Ba3(PSe4)(PO4) (No. 2) was studied in r²SCAN+rVV10, where its self-trapped hole level depth equals 0.72 eV and its self-trapping energy E_ST of a hole equals 0.039 eV. monoclinic Lu2O3 (C2/m) was studied in HSE06, where its computed E_g (direct) equals 5.74 eV and its computed E_gap with SO coupling equals 5.69 eV. When Lu2O3 (Ia-3) is measured, the band gap is 5.5 eV. When Lu2O3 (cubic, Ia-3) is measured, the band gap is 5.8 eV. Within r²SCAN+U, manganese titanate-II is found to have a formation energy of -2.80 eV/atom. When MnTiO3 (R-3) is measured, the formation enthalpy is -1355.6 kJ/mol (298 K). Ta6Mo5Pt (Immm) was studied in r²SCAN, where its formation energy equals -0.31 eV/atom. ScW7Mo24 (Fm-3m) was studied in r²SCAN, where its modulus of rigidity (G) equals 130 GPa and its Young's modulus (Y) equals 336 GPa. La6Fe9Al5 (No. 140) was studied in r²SCAN, where its volume per atom equals 20.7 Å^3/atom. Y17GaIr6O36 (P1) was studied in r²SCANh, where its volume per atom equals 13.4 Å^3/atom. Within r²SCAN+rVV10, a (111)-oriented L21 Co2NbGa surface is found to have a work function of 4.82 eV. Within r²SCAN, a (111)-oriented Sr2ZnSi3 surface (No. 69) is found to have a work function of 3.63 eV. CuPtSbS2 (Cmc21) was studied in r²SCAN, where its ρ equals 7.71 g cm⁻³, its energy above the lowest-energy combination of other phases equals -24 meV atom⁻¹ and its atomization energy per atom equals 4.06 eV/atom. Within r²SCAN, the (112) surface of YB2C2 (P4/mbm) is found to have a surface energy of 1.88 J/m². In2GeSe (No. 122) was studied in HSE06, where its computed E_g (direct) equals 0.39 eV, its computed E_gap with SO coupling equals 0.30 eV, its ρ equals 5.33 g cm⁻³ and its energy above the lowest-energy combination of other phases equals 20 meV atom⁻¹. Within r²SCAN, MnPd2 (No. 62) is found to have a magnetic moment per atom of 0.00 Bohr magnetons per atom. Within DD-RSH-CAM with spin-orbit coupling, Cu2MgSiSe4 (Pmn21) is found to have a computed energy by which the lowest direct gap exceeds the band gap with the DD-RSH-CAM functional of 0.00 eV. ZnAl2Se2S2 (C2) was studied in r²SCAN, where its optical dielectric constant calculated with r2SCAN equals 5.18. a (001)-oriented LaY2Ga4 surface (No. 71) was studied in r²SCAN, where its work function equals 2.86 eV.